First-principles data

r²SCAN molecular dynamics gives the recoil ejection of W from the surface of clean W(110) + 1.2 O/nm² (W kicked along the outward surface normal with 11.45 eV, bonded by 10 W-W and 1 W-O bonds, 1.16 Å beneath the topmost atom, 0.85 nm² supercell, T = 0 K, single trajectory) an instantaneous restoring force experienced by W at time 159.25 fs of 1.16 eV/Å, an instantaneous restoring force experienced by W at time 207.25 fs of 0.49 eV/Å and an instantaneous restoring force experienced by W at time 261.25 fs of 0.22 eV/Å.